DFT results

cubic Laves phase ThMg2 by r2SCAN => VRH Poisson's ratio 0.327, aggregate compressional wave velocity VP 3.626 km/s, polycrystalline shear wave velocity 1.839 km/s, Debye temperature from elastic constants 207.0 K